{"compound": "HfNbSi2C4", "space_group": "P3m1", "method": "MACE-MPA-0 (machine-learned potential)", "elastic tensor component C44 [GPa]": 18.76, "Poisson's ratio (Voigt–Reuss–Hill average)": 0.374}